wurtzite GaN (space group P63mc), O on N's site, charge +1, C3v symmetry | PBEsol at r²SCAN's lattice | mean O–Ga distance (defect O to 4 Ga neighbours): 2.032 angstrom